With HSE, we obtain for B19 WIr (Pmma) (-2.25% biaxial strain in the (010) plane) a density of states within about 0.2 eV of the Fermi energy of 0.442 states/eV per atom, an average band velocity magnitude at E_F of 6.704 10⁵ m/s, an E_strain of 39.49 meV atom⁻¹ and an average in-plane stress (σ_xx + σ_yy)/2 (tensile > 0) of -19.60 GPa.
Calculations on InScCl₄Br₂ (No. 5) with HSE06+D3 yield a computed bandgap energy of 4.3 eV.
Calculations on Sn₈AuAg (No. 21) with r²SCAN yield a density of states within about 0.4 eV of the Fermi energy of 0.424 states/eV per atom and a highest Gamma-point phonon wavenumber of the calculated cell of 135.1 1/cm.
With r²SCAN, we obtain for PbSi₃Ge₄ (No. 160) (-2.25% biaxial strain parallel to (0001), zero out-of-plane strain) a lowest ω_opt(Γ) (< 0 if imaginary) of 31.63 1/cm.
With HSE, we obtain for Zn₂HgBeTe₄ (No. 115) a computed E_g^dir of 1.699 eV.
Calculations on PbB₂SnO₆ (No. 148) with GGA-PBEsol yield a computed bandgap energy of 3.3 eV.
With LDA, we obtain for NbBaP₂O₈ (No. 12) (+1.5% axial strain in the [100] direction) (remark: doubtful: a missing or small moment may come from starting with too little spin, or none) a density of states within about 0.4 eV of the Fermi energy of 0.532 states/eV per atom.
Calculations on CrCu3 (Pm-3m) with SCAN (remark: not the ground state) yield a density of states within about 0.2 eV of the Fermi energy of 0.411 states/eV per atom, an average band velocity magnitude at E_F of 5.404 10⁵ m/s, a near-E_F spin polarization of -16.79 % and a maximum atom-resolved spin moment of 3.744 Bohr magnetons.
With rev-vdW-DF2, we obtain for AlGa₄As₃N₂ (No. 5) (remark: doubtful: it includes the strain energy of another functional's geometry) a ΔH_mix relative to Ga₄AlN₅ (I4̄) and Ga₄AlAs₅ (I4̄) of 158.5 meV atom⁻¹.
Calculations on antiperovskite Ca₃NBi (No. 221) (under 1 GPa) with GGA-PBEsol yield a lowest ω_opt(Γ) (< 0 if imaginary) of 99.86 1/cm, a mean phonon thermal conductivity κ_ph at a temperature of 300 K of 5.289 W/mK and a direction-averaged lattice contribution to the thermal conductivity at 300 K with every element isotopically pure of 5.362 W/mK.
Calculations on InScYN₃ (No. 156) with GGA-PBEsol yield an arithmetic mean of the Voigt and Reuss shear moduli of 105.1 GPa, an E_Hill of 265.1 GPa, a single-crystal elastic constant C11 of 353.7 GPa, a single-crystal elastic constant C12 of 112.4 GPa and a single-crystal elastic constant C13 of 97.61 GPa.
In the lab, VO2 (low-temperature phase, P21/c) at ambient pressure shows a highest zone-centre phonon of 710 cm⁻¹ (infrared-active, E perpendicular to a_m, infrared spectroscopy). With LDA, we obtain for rutile VO2 (P42/mnm) (at 4.5 GPa) (remark: without LO-TO splitting) a top zone-centre optical mode of 702 1/cm.
With GGA-PBEsol, we obtain for KGeP (No. 156) a single-crystal elastic constant C13 of 18.96 GPa, a single-crystal elastic constant C33 of 60.20 GPa, a single-crystal elastic constant C44 of 19.06 GPa, a VRH Poisson's ratio of 0.247, a polycrystalline P-wave velocity of 4.694 km s⁻¹ and a transverse sound velocity v_t of the polycrystalline aggregate of 2.722 km s⁻¹.
With r²SCAN, we obtain for BiLaLi₂Se₄ (No. 10) an a-axis length of 7.006 Å, a lattice constant b of 4.215 Å, a unit-cell parameter c of 7.276 Å, a density of 5.581 g/cm3, a mean NN distance of 2.893 Å and a conventional unit cell angle β of 110.2 degrees.
Calculations on Al₂Ga₃BAs₆ (No. 156) (+1.6% biaxial strain parallel to (0001), zero out-of-plane strain) with r²SCAN (remark: without LO-TO splitting) yield a top zone-centre optical mode of 626 1/cm.
Calculations on K2PdO2 (Cmc21) with MACE-MPA-0 (machine-learned potential) yield a lowest ω_opt(Γ) (< 0 if imaginary) of 20.07 1/cm.
With GGA-PBEsol, we obtain for TiScBa₂O₆ (No. 225) a density of states within about 0.2 eV of the Fermi energy of 0.675 states/eV per atom.
Calculations on NbRh2Al3 (P4/mmm) with r²SCAN+rVV10+SOC yield an average volume per atom of 14 Å³/atom.
With r²SCAN, we obtain for Sn₂Ge₂SSe₃ (No. 160) (+0.75% axial strain in the [112̄0] direction) (remark: without LO-TO splitting) a top zone-centre optical mode of 239 1/cm.
With r²SCAN+D3(BJ), we obtain for In₃Ru (No. 136) ((110) biaxial strain, ε = -2.4%) a computed E_g^dir of 0.512 eV.
Calculations on Cu2InGaO4 (C2/m) with r²SCAN yield a compression modulus of 154 GPa.
Calculations on Cu₂AuSbS₄ (No. 121) (+2% axial strain in the [001] direction) with GGA-PBEsol yield an average volume per atom of 20 Å³/atom.
With r²SCAN, we obtain for CaNi4S8 (R-3m) a density of states within about 0.4 eV of the Fermi energy of 0.734 states/eV per atom and a highest Gamma-point phonon wavenumber of the calculated cell of 358.1 1/cm.
With EAM (force field), we obtain for AlCu₂Ti (No. 225) ((110) biaxial strain, ε = -1%) (remark: without LO-TO splitting) a top zone-centre optical mode of 257 1/cm.